With transition-state theory on r2SCAN+rVV10, we obtain for the reaction O-H* + HfCl4 → O-HfCl3* + HCl at a full inhibitor layer of dichlorodimethylsilane (bound by SiMe2Cl2 + H* → SiC2H6Cl* + HCl; 2.8 per nm²), less one molecule per cell, on amorphous SiO₂ surface bearing 4.1 OH groups per nm² (supercell area 1.45 nm², p_gas = 10 Pa) (remark: not checked against measurements; one patch of a glass that a learned potential made; the slab has a lower form; with estimated vibrations) an Arrhenius activation energy for reaction from the adsorbed state (250 °C) of 0.71 eV, a log10 of the first-order pre-exponential factor for reaction of the adsorbed species in s⁻¹ at 250 °C of 13.1, a log10 of the forward rate constant from the adsorbed state (s⁻¹) at 250 °C of 6.3, a log10 of the reverse rate constant in s⁻¹ at 250 °C of 12.0 and a base-10 logarithm of the reactive sticking coefficient, 250 °C of -2.6.